DFT results

formula & space group & functional & remark & E$_{mix}$ (ref. TaFeNiAl and TaFeNiGa, both F$\bar{4}$3m) [meV per atom] \\
\hline
Ta3Fe3Ni3AlGa2 & Imm2 & HISS & doubtful: it includes the strain energy of another functional's geometry & 0.029 \\